Simulation summary

1. calcium platinum iridium oxide (Ca2PtIrO6) (#12): DFT-r2SCAN maximum magnetic moment on an individual atom 0.45 μB, saturation magnetic polarisation J_s 0.00 T, magnetic energy difference ΔE = E_other − E_FM (lowest-energy other order) -14 meV per magnetic atom